Computed values

Sr$_2$C$_3$ON$_4$(CO$_3$) (No. 1); r2SCAN+rVV10; mean atomic volume 12.1 A^3/atom